DFT results

vdW-DF-cx run on Ag2 Ca3 P4 Zn2 (space group P-3m1, No. 164) finished: density of states N(E) averaged over approximately EF ± 0.4 eV = 0.100 states/eV per atom
GGA-PBEsol run on C2 Ca1 Rh1 Ru1 (space group I-4m2, No. 119), Mn atom occupying a Ru lattice site, on 1 of 5 sublattice sites finished: density of states N(E) averaged over approximately EF ± 0.4 eV = 0.370 states/eV per atom
DFT-LDA run on ordered Ba0.5Ca0.5 (space group P4/nmm, No. 129), (100) surface plane, 14.0 Å thick (remark: doubtful: it includes the strain energy of another functional's geometry) finished: surface energy per unit area = 0.47 J/m2
GGA-PBEsol run on Ag4 Si1 (space group P-42_1c, No. 114) finished: formation energy per atom = 0.05 eV per atom
r²SCAN run on Cl4 Cu6 S1 Se3 (space group R3, No. 146) finished: density of states N(E) averaged over approximately EF ± 0.4 eV = 0.838 states/eV per atom, ΔE_mix vs. I213 Cu3Se2Cl2 and I213 Cu3S2Cl2 = -0.443 meV atom⁻¹
GGA-PBEsol run on C1 Si7 (space group P-4m2, No. 115), neutral vacancy on the C sublattice, 32-site supercell finished: density of states N(E) averaged over approximately EF ± 0.4 eV = 0.116 states/eV per atom
v2-sregTM run on Au, substitutional Sc atom, on 1 of 27 sublattice sites finished: density of states N(E) averaged over approximately EF ± 0.4 eV = 0.337 states/eV per atom
HISS run on CrBr2 (space group P42/mnm), (001) surface, 7.5 Å film finished: net magnetic moment μ = 1.33 μB per atom
r²SCAN run on Al5 In1 Sc6 (space group Immm, No. 71), neutral vacancy on the Sc sublattice (next to 7 Al, 1 In and 6 Sc), 24-atom simulation cell, with respect to the elemental phases finished: defect formation enthalpy ΔHf = 1.15 eV
GGA-PBEsol run on C1 N1 Nb1 Zr1 (space group P3m1, No. 156) finished: density of states N(E) averaged over approximately EF ± 0.4 eV = 0.289 states/eV per atom, G_Hill = 154.4 GPa, E_Hill = 389.6 GPa, c11 = 487.5 GPa, c12 = 169.1 GPa, c13 = 147.3 GPa
HISS run on Co1 Fe1 Ni2 (space group P-3m1, No. 164), (10-10) surface plane, 6.4 Å thick (remark: doubtful: it includes the strain energy of another functional's geometry) finished: surface energy per unit area = 0.94 J/m2
MACE-MPA-0 (machine-learned potential) run on Sb5 Sc6 Se1 (space group C2/m, No. 12), neutral vacancy on the Sb sublattice (site 1 of 3), 36-atom simulation cell, with respect to the elemental phases finished: defect formation enthalpy ΔHf = 2.76 eV
rev-vdW-DF2 run on ordered Ta0.75Nb0.25Se2 (space group Imm2, No. 44) finished: density of states N(E) averaged over approximately EF ± 0.4 eV = 0.677 states/eV per atom, ΔE_mix vs. P63/mmc TaSe2 and P63/mmc NbSe2 = -1.197 meV atom⁻¹
HSE run on Mn1 Ni1 O7 V2 (space group C2, No. 5) (remark: not the ground state; doubtful: it relaxed to a cell whose proportions differ from the given one's by over 8%) finished: V/N = 12.4 A^3/atom
WC run on Ti2ZnN MAX phase finished: density of states N(E) averaged over approximately EF ± 0.4 eV = 0.543 states/eV per atom
r²SCAN+rVV10 run on Se4 Ti5 (space group I4/m, No. 87), Pt atom occupying a Ti lattice site (12-fold site), on 1 of 15 sublattice sites finished: substitution energy E_sub = 0.32 eV
SevenNet-0 (machine-learned potential) run on ordered CsBr0.6I0.4 (space group C2/m, No. 12), neutral F interstitial, 30-atom simulation cell, with respect to the elemental phases (remark: doubtful: it relaxed to a cell whose proportions differ from the given one's by over 8%) finished: defect formation enthalpy ΔHf = -2.67 eV
GGA-PBEsol run on Y3ZnAg2 (space group P-3m1) finished: density of states N(E) averaged over approximately EF ± 0.4 eV = 0.851 states/eV per atom, ΔE_mix vs. Pm-3m YAg and Pm-3m YZn = 0.230 meV atom⁻¹
GGA-PBEsol run on ordered Hg0.2Zn0.5Cd0.3S0.2Te0.8 (space group P1, No. 1) finished: effective mass of electrons = 0.06 mₑ
vdW-DF2 run on Ga1 Ir2 (space group P2/m, No. 10), Rh atom occupying an Ir lattice site (next to 6 Ga and 7 Ir), on 1 of 16 sublattice sites (remark: doubtful: it includes the strain energy of another functional's geometry) finished: substitution energy E_sub = -0.45 eV
GGA-PBEsol run on Hf5 Sn4 (space group P6_3/mcm, No. 193), Bi atom occupying a Sn lattice site (8-fold site), on 1 of 16 sublattice sites finished: substitution energy E_sub = 0.72 eV
PET-OMAD-S (machine-learned potential) run on As1 Lu6 S4 (space group Cmcm, No. 63) finished: V/N = 19.9 A^3/atom
MACE-MPA-0 (machine-learned potential) run on MnNiCo6B4 (space group Amm2) finished: bulk modulus K = 206 GPa
BEEF-vdW run on Ru2Ni2Cu (space group I4/mmm) finished: density of states N(E) averaged over approximately EF ± 0.2 eV = 0.911 states/eV per atom